Calculated properties

H2O2 attack on the Ge-O bond of Ge(OH)3-OH in water, with the O-O bond of H2O2 kept intact, 3 additional explicit H₂O, etchant at 1 mol L⁻¹, associative reaction path by PBE0-D3(BJ)/SMD//B3LYP-D4 (remark: this method missed its lab check) → activation free energy at 25 °C (largest rise from the reactants or any earlier minimum) 50.3 kJ/mol, log10 k (Eyring, per bond, k in s⁻¹, 25 °C, 1 M etchant) 4.0
H3PO4-aided water scission of the Si-O bond in SiF3-OH, in the aqueous phase, 3 additional explicit H₂O, etchant at 1 mol L⁻¹, associative reaction path by PBE0-D3(BJ)/SMD//B3LYP-D4 (remark: this method missed its lab check) → activation free energy at 25 °C (largest rise from the reactants or any earlier minimum) 36.6 kJ/mol, log10 k (Eyring, per bond, k in s⁻¹, 25 °C, 1 M etchant) 6.4
Ge–Si bond cleavage in Ge(OH)F2-SiH3 (a cluster model of SiGe) by HF in aqueous solution, extra explicit waters: 3, etchant: 1 M, mechanism: associative, path: alternative to the lowest found by ωB97M-V/C-PCM//B3LYP-D4 (remark: this method missed its lab check; ωB97M-V's barriers for Ge and SiGe are far above those from measured etch rates) → activation free energy at 25 °C (largest rise from the reactants or any earlier minimum) 200.1 kJ/mol
Ge-Si bond breaking by F⁻(aq) in SiGe modeled as a GeH2(SiH3)-SiH3 cluster, 1 M etchant, no further explicit water, direct path not via an adduct by DLPNO-CCSD(T)/CBS//B3LYP-D4 plus ωB97M-V/SMD solvation (remark: this method missed its lab check; rough, as its top isn't a saddle; with so few waters the barrier may be far off; ωB97M-V's barriers for Ge and SiGe are far above those from measured etch rates) → activation free energy at 25 °C (largest rise from the reactants or any earlier minimum) 102.6 kJ/mol, log10 k (Eyring, per bond, k in s⁻¹, 25 °C, 1 M etchant) -5.2
the aqueous cleavage of the Ta-O bond of TaO(OH)2-OTaO(OH)2 (a cluster model of Ta2O5) by H3PO4, 1 further explicit water, etchant at 1 mol/L, a path on which the metal first binds the new group by r2SCAN-D4/SMD//B3LYP-D4 (remark: this method missed its lab check; the metal has fewer neighbors than in many solids, so may react far more easily than its film; the metal may hold too few waters; ωB97M-V's barriers on metals are below measured ones; forms with a further bridge, which can be much lower, were left out) → activation free energy at 25 °C (largest rise from the reactants or any earlier minimum) 59.9 kJ/mol, log10 k (Eyring, per bond, k in s⁻¹, 25 °C, 1 M etchant) 2.3
the aqueous cleavage of the Si-O bond of SiF-O at a corner of the prism Si6O9, on the edge between its two triangles, whose other corners bear H (a cluster model of SiO2) by water (helped by H3PO4), 3 further explicit waters, etchant at 1 mol/L, associative path by r2SCAN-D4/SMD//B3LYP-D4 (remark: this method missed its lab check) → activation free energy at 25 °C (largest rise from the reactants or any earlier minimum) 59.2 kJ/mol, log10 k (Eyring, per bond, k in s⁻¹, 25 °C, 1 M etchant) 2.4
oxidation of the Si-C bond of Si(OSiH3)2(OH)-CH3 (model cluster, low-k organosilicate) by aqueous PAA, 3 extra explicit H2O, [etchant] = 1 M, multistep oxidation pathway by r2SCAN-D4/SMD//B3LYP-D4 (remark: this method missed its lab check) → activation free energy at 25 °C (largest rise from the reactants or any earlier minimum) 97.1 kJ/mol, log10 k (Eyring, per bond, k in s⁻¹, 25 °C, 1 M etchant) -4.2
aqueous reaction of water with the SiO2 model cluster Si(OSiH3)(OH)2-OH that breaks the Si–O bond, in neat water with 3 additional explicit waters, associative route by r2SCAN-D4/SMD//B3LYP-D4 (remark: this method missed its lab check) → activation free energy at 25 °C (largest rise from the reactants or any earlier minimum) 71.0 kJ/mol, lg(k/s⁻¹) per bond from Eyring theory in pure H2O at 25 °C 0.4
cleavage of the Si–O bond by aqueous HF2⁻ in the Si(OH)2F-OSiH3 cluster model of SiO2, 2 additional explicit H₂O, etchant at 1 mol L⁻¹, associative reaction path by DLPNO-CCSD(T)/CBS//B3LYP-D4 plus ωB97M-V/SMD solvation (remark: this method missed its lab check; rough, as its top isn't a saddle) → activation free energy at 25 °C (largest rise from the reactants or any earlier minimum) 32.6 kJ/mol, log10 k (Eyring, per bond, k in s⁻¹, 25 °C, 1 M etchant) 7.1
aqueous-phase Si–Si bond scission in the SiH2(OH)-SiH3 cluster model of Si through acid hydrolysis by H3O⁺, extra explicit waters: 3, etchant: 1 M, mechanism: associative, path: alternative to the lowest found by DLPNO-CCSD(T)/CBS//B3LYP-D4 plus ωB97M-V/SMD solvation (remark: this method missed its lab check; probably too high, as the hydronium must stay beside the bond) → activation free energy at 25 °C (largest rise from the reactants or any earlier minimum) 168.9 kJ/mol
the aqueous cleavage of the Y-O bond of Y(OH)2(H2O)-OY(OH)2(H2O) (a cluster model of Y2O3) by H2O2 (keeping its O-O bond), 3 further explicit waters, etchant at 1 mol/L, a path on which the metal first binds the new group by r2SCAN-D4/SMD//B3LYP-D4 (remark: this method missed its lab check; the metal has fewer neighbors than in many solids, so may react far more easily than its film; the metal may hold too few waters; ωB97M-V's barriers on metals are below measured ones; forms with a further bridge, which can be much lower, were left out) → Gibbs free energy barrier at 25 °C (largest rise from the reactants or any preceding minimum, including off-path minima) 42.8 kJ/mol, log10 k (Eyring, per bond, k in s⁻¹, 25 °C, 1 M etchant) 5.3
aqueous cleavage of the Si-O bond of Si(OH)2-O in the ring Si(OH)2O(SiH2O)3 (a cluster model of SiO2) by HF with HCl, associative route in 1 M pre-associated etchant with 3 extra explicit solvent waters, an alternative to the lowest-lying route located by ωB97M-V/SMD//B3LYP-D4 (remark: this method missed its lab check) → activation free energy at 25 °C (largest rise from the reactants or any earlier minimum) 57.0 kJ/mol
oxidative attack of aqueous HO2⁻ on the Si–Sn bond of the SiF3–SnH3 cluster model of SiGeSn, 3 extra explicit H2O, [etchant] = 1 M, multistep oxidation pathway by ωB97M-V/C-PCM//B3LYP-D4 (remark: this method missed its lab check) → Gibbs free energy barrier at 25 °C (largest rise from the reactants or any preceding minimum, including off-path minima) 43.5 kJ/mol, log10 k (Eyring, per bond, k in s⁻¹, 25 °C, 1 M etchant) 5.2
aqueous-phase Si-N cleavage by HF + H3PO4 in Si(NHSiH3)(NH2)2-NH2 (SiN cluster model), associative route in 1 M pre-associated etchant with 3 extra explicit solvent waters by ωB97M-V/SMD//B3LYP-D4 (remark: this method missed its lab check; ωB97M-V's Si-N barriers are far below those from measured etch rates) → activation free energy at 25 °C (largest rise from the reactants or any earlier minimum) 77.5 kJ/mol, per-bond log10 TST rate (rate in s⁻¹) for 1 M preassociated etchant at T = 25 °C -0.8
cleavage of the Mo–O bond by aqueous OH⁻ in the MoO2(OH)-OMoO2OH cluster model of MoO3, 2 additional explicit water molecules, 1 M etchant, hydrolysis by ωB97M-V/SMD//B3LYP-D4 (remark: this method missed its lab check; the metal has fewer neighbors than in many solids, so may react far more easily than its film; the metal may hold too few waters; ωB97M-V's barriers on metals are below measured ones; forms with a further bridge, which can be much lower, were left out) → activation free energy at 25 °C (largest rise from the reactants or any earlier minimum) 25.7 kJ/mol, log10 k (Eyring, per bond, k in s⁻¹, 25 °C, 1 M etchant) 8.3
HF2⁻ attack in aqueous solution that breaks the Si–Si bond of SiH-Si below the dimer of a nine-atom Si(100) cluster passivated with hydrogen, extra explicit waters: 3, etchant: 1 M, mechanism: associative, path: alternative to the lowest found by r2SCAN-D4/SMD//B3LYP-D4 (remark: this method missed its lab check; rough, as a constrained structure stands in for a saddle) → activation free energy at 25 °C (largest rise from the reactants or any earlier minimum) 96.7 kJ/mol
cleavage of the Ti-N linkage between Ti(NH2)3 and NHTi(NH2)3 by H3PO4 in aqueous solution (cluster model of a nitrogen-rich Ti nitride), alternative path (not the lowest found) with the incoming ligand adding to the metal first, 3 extra explicit waters, 1 M etchant by LC-ωPBE-D3(BJ)/SMD//B3LYP-D4 (remark: this method missed its lab check; the metal has fewer neighbors than in many solids, so may react far more easily than its film; the metal may hold too few waters; ωB97M-V's barriers on metals are below measured ones; forms with a further bridge, which can be much lower, were left out) → activation free energy at 25 °C (largest rise from the reactants or any earlier minimum) 63.1 kJ/mol
the aqueous cleavage of the In-O bond of In(OH)2(H2O)-OIn(OH)2(H2O) (a cluster model of In2O3) by H2PO4⁻, 3 further explicit waters, etchant at 1 mol/L, an alternative to the lowest path found, a path on which the metal first binds the new group by r2SCAN-D4/SMD//B3LYP-D4 (remark: this method missed its lab check; the metal has fewer neighbors than in many solids, so may react far more easily than its film; the metal may hold too few waters; ωB97M-V's barriers on metals are below measured ones; forms with a further bridge, which can be much lower, were left out) → activation free energy at 25 °C (largest rise from the reactants or any earlier minimum) 52.3 kJ/mol
wet-etch step in which aqueous HF2⁻ breaks the In-O bond of In(OH)2(H2O)-OZn(OH)(H2O)2 (cluster model of an IGZO- or ITO-type oxide of In, Ga, Zn or Sn), alternative path (not the lowest found) with the incoming ligand adding to the metal first, 3 extra explicit waters, 1 M etchant by PBE0-D3(BJ)/SMD//B3LYP-D4 (remark: this method missed its lab check; the metal has fewer neighbors than in many solids, so may react far more easily than its film; the metal may hold too few waters; ωB97M-V's barriers on metals are below measured ones; forms with a further bridge, which can be much lower, were left out) → activation free energy at 25 °C (largest rise from the reactants or any earlier minimum) 25.0 kJ/mol
Ge-Ge bond cleavage in GeH2(GeH3)-GeH3 (a cluster model of germanium) by OH⁻ in aqueous solution, 6 more waters included explicitly, 1 mol dm⁻³ etchant, proceeds directly with no adduct by r2SCAN-D4/SMD//B3LYP-D4 (remark: this method missed its lab check; ωB97M-V's barriers for Ge and SiGe are far above those from measured etch rates) → activation free energy at 25 °C (largest rise from the reactants or any earlier minimum) 99.9 kJ/mol, log10 k (Eyring, per bond, k in s⁻¹, 25 °C, 1 M etchant) -4.7
reaction of Ti(OH)3-NHTi(OH)3 (a model cluster for the oxidized titanium nitride surface) with H2O2 in water that breaks the Ti–N bond without O–O cleavage, plus 3 explicit H2O, etchant conc. 1 M, route beginning with attachment of the incoming group to the metal by ωB97M-V/C-PCM//B3LYP-D4 (remark: this method missed its lab check; the metal has fewer neighbors than in many solids, so may react far more easily than its film; the metal may hold too few waters; ωB97M-V's barriers on metals are below measured ones; forms with a further bridge, which can be much lower, were left out) → activation free energy at 25 °C (largest rise from the reactants or any earlier minimum) 23.0 kJ/mol, log10 k (Eyring, per bond, k in s⁻¹, 25 °C, 1 M etchant) 8.8
the aqueous cleavage of the Si-O bond of Si(OH)3-OAs(OH)2 (a cluster model of arsenic-doped oxide) by two HF, 3 further explicit waters, etchant at 1 mol/L, its parts already together, associative path by r2SCAN-D4/SMD//B3LYP-D4 (remark: this method missed its lab check) → activation free energy at 25 °C (largest rise from the reactants or any earlier minimum) 48.7 kJ/mol, per-bond log10 TST rate (rate in s⁻¹) for 1 M preassociated etchant at T = 25 °C 4.3
reaction in which peracetic acid oxidizes the Si–Sn bond of the SiGeSn model cluster Si(OH)3–SnH3 in water, 3 further explicit waters, etchant at 1 mol/L, a second alternative to the lowest path found, multistep oxidation by LC-ωPBE-D3(BJ)/SMD//B3LYP-D4 (remark: this method missed its lab check) → activation free energy at 25 °C (largest rise from the reactants or any earlier minimum) 77.1 kJ/mol
cleavage of the Si–O bond by aqueous OH⁻ in the SiF3-OSi(OH)3 cluster model of SiO2, microsolvated with 1 extra explicit H₂O, c(etchant) = 1 mol L⁻¹, associative mechanism, an alternative to the lowest path found by ωB97M-V/C-PCM//B3LYP-D4 (remark: this method missed its lab check; with so few waters the barrier may be far off) → activation free energy at 25 °C (largest rise from the reactants or any earlier minimum) 96.7 kJ/mol